First-principles data

DFT (PBEsol) run on Ta3Mo2CN4 (P3m1) (remark: without LO-TO splitting) finished: top optical phonon = 707 cm-1
DFT (PBEsol) run on Mn₃Ir₁₃ intermetallic (#38) (remark: not the ground state; without LO-TO splitting) finished: top optical phonon = 236 cm-1
DFT (PBEsol) run on Mg₃Hg₂Se₂Te₃ (#44) (remark: without LO-TO splitting) finished: top optical phonon = 288 cm-1
r2SCAN meta-GGA run on potarite (PdHg), strained +4.5% in shear between [100] and [001] (remark: without LO-TO splitting) finished: top optical phonon = 163 cm-1
SevenNet-0 (machine-learned potential) run on Na₂TcFCl₅ (#107) (remark: doubtful: it relaxed to a cell whose proportions differ from the given one's by over 8%; without LO-TO splitting) finished: top optical phonon = 489 cm-1
PET-OMat-S (machine-learned potential) run on strontium nickel palladium selenide (Sr₂NiPdSe₄) (#12) (remark: without LO-TO splitting) finished: top optical phonon = 274 cm-1